single Ru adatom on a 1-ML pseudomorphic Ru film on Ir(111) by r2SCAN+rVV10 (remark: this method missed its lab check on metal adatoms; the added element's arrangement is assumed) => adsorption energy from the free atom (negative if bound) -5.671 eV
single Cu adatom on Cu(111) with 25% of the surface-layer atoms replaced by Co by r2SCAN+rVV10 (remark: this method missed its lab check on metal adatoms; the added element's arrangement is assumed) => adsorption energy from the free atom (negative if bound) -3.274 eV
single Ru adatom on Ru(0001) with 25% of the surface-layer atoms replaced by Pb by r2SCAN+rVV10 (remark: this method missed its lab check on metal adatoms; the adatom is metastable, as it's lower once it enters or rearranges the surface; the program warned about an electronic state; the slab's magnetism may be an artefact; the added element's arrangement is assumed) => adsorption energy from the free atom (negative if bound) -4.759 eV
single Al atom adsorbed on clean TiN(111) with Ti as the outermost layer by rev-vdW-DF2 (remark: the same calculation in r2SCAN+rVV10 missed its lab check on metal adatoms) => adsorption energy from the free atom (negative if bound) -3.577 eV
zinc adatom on molybdenum (110) by RPBE (remark: the same calculation in r2SCAN+rVV10 missed its lab check on metal adatoms) => adsorption energy from the free atom (negative if bound) -1.128 eV
single Mo adatom on the W(110) surface whose outermost layer is one-quarter Ti by r2SCAN+rVV10 (remark: this method missed its lab check on metal adatoms; the added element's arrangement is assumed) => adsorption energy from the free atom (negative if bound) -5.251 eV
ruthenium adatom on zinc (0001) by RPBE (remark: the same calculation in r2SCAN+rVV10 missed its lab check on metal adatoms; the adatom is partly embedded, or the surface buckles under it) => adsorption energy from the free atom (negative if bound) -3.750 eV
single Cu adatom on the Ta(110) surface whose outermost layer is one-quarter Al by r2SCAN+rVV10 (remark: this method missed its lab check on metal adatoms; the added element's arrangement is assumed) => adsorption energy from the free atom (negative if bound) -3.951 eV